Simulation summary

When arsenic substituting for phosphorus (As_P) (site 2 of 2) in ordered Rb0.5Na0.5MgP (P4mm, no. 99) (25% As-doped) is calculated with DFT-r2SCAN, the calculated largest gap near E_F is 1.589 eV and the calculated E_LUMO − E_HOMO is 1.589 eV. When FeBiO4 (I41md) is calculated with PBEsol+DMFT, the largest screened d-shell local moment in the paramagnetic phase is 3.579 μ_B and the largest instantaneous d-shell moment m_inst is 3.738 μ_B. When tellurium substituting for arsenic (Te_As) in Rb4PtAs2 (R-3m, no. 166) (site fraction 1/8) is calculated with DFT-HSE06, the substitution energy E_sub is -1.57 eV. When a (001) slab of La2IrRhB2N2 (P-4m2, no. 115) (7.5 Å thick film) is calculated with DFT-PBEsol, the D(E) averaged from about 0.2 eV below to about 0.2 eV above E_F is 0.315 states/eV per atom. We ran DFT-r2SCAN on a (100) slab of Ni3Sn (I4/mmm, no. 139) (5.6 Å thick film) and found that its surface energy per unit area is 1.84 J/m^2. When a 2D sheet of SnPtSSe3 (Cm, no. 8) (1 layer thick) is calculated with HSE06+D3 (remark: doubtful), the EA is 4.56 eV. When a (11-20) slab of CaZnSi (P6_3/mmc, no. 194) (10.4 Å thick film) is calculated with r2SCAN+rVV10, the VBM depth below vacuum is 4.07 eV. When a neutral niobium vacancy defect (v_Nb) (site 3 of 3) in Nb5Ru3 (P4/mmm, no. 123) (32-atom supercell, Ru-rich conditions) is calculated with mBEEF (remark: doubtful: it includes the strain energy of another functional's geometry), the ΔE_f is 1.78 eV. When Sr3Pd2Ge4 (C2/m, no. 12) is calculated with DFT-HSE06 (remark: doubtful: it includes the strain energy of another functional's geometry), the E_form is -0.74 eV atom⁻¹. We ran DFT-PBEsol on ScFeSi (P4/nmm, no. 129) and found that its D(E) averaged from about 0.4 eV below to about 0.4 eV above E_F is 0.868 states/eV per atom. We ran rev-vdW-DF2 on HfNbCS (P-6m2, no. 187) and found that its D(E) averaged from about 0.4 eV below to about 0.4 eV above E_F is 0.345 states/eV per atom. We ran HSE12s on manganese substituting for tin (Mn_Sn) in Fe3Sn (P6_3/mmc, no. 194) (site fraction 1/6) and found that its D(E) averaged from about 0.4 eV below to about 0.4 eV above E_F is 0.283 states/eV per atom and its spin polarisation near the Fermi level is -24.81 %.